Computed values

At the PBEsol level, hexagonal Mn4CdGaC2 in P-6m2, hexagonal shows a density of states within about 0.2 eV of the Fermi energy of 0.550 states/eV per atom, a spin polarisation in the vicinity of the Fermi level of -18.53 % and a maximum spin magnetic moment on a single atom of 2.077 Bohr magnetons.